Crystal	Case	Method	Remark	Imaginary wavenumber with the rest of the glass held still [cm-1]	Distance from the attacked Si to the leaving O [Å]	Distance from the attacked Si to the molecule's N [Å]	Distance from the molecule's N to the transferred H [Å]	Distance from the leaving O to the transferred H [Å]
glassy La2Si2O7	reaction Si-O + NH3 → Si-NH2 + H-O of one molecule with one Si-O bond, at one 1.62 Å bond picked for a low transition state, with the attacked Si bonded to 4 O, and the leaving O to 1 Si and 2 La at angles of 85° and 125° to the bond, at the transition state	r2SCAN+rVV10	a learned potential made the glass; other bonds change too; the highest of 3 saddles; a higher saddle may lie on the way	116	1.71	2.38	2.17	0.98